We ran rev-vdW-DF2 on CH2CHCHCH2 adsorbed on Ir(211) and found that its shortest interfacial C–Ir bond, adsorbate C to surface Ir is 2.15 Å and its maximum C–C bond distance in the adsorbate is 1.48 Å.